orthorhombic K$_2$CaBr$_4$ in Pbam, No. 55 (element: Br, temperature: 600, vacancies: 2) was studied in PET-MAD, by classical dynamics, where its log10 of the Br tracer diffusion coefficient (or its upper bound) at 600 K with 2% Br vacancies, from MD with a universal interatomic potential equals -7.57 cm²/s, its log₁₀ Br-ion conductivity (or upper bound) at 600 K with 2% Br vacancies from MD with a universal interatomic potential equals -2.91 S/cm and its Arrhenius barrier E$_{act}$ for Br diffusion at a vacancy fraction of 2% on Br sites, by MD with a universal ML force field equals 0.43 eV.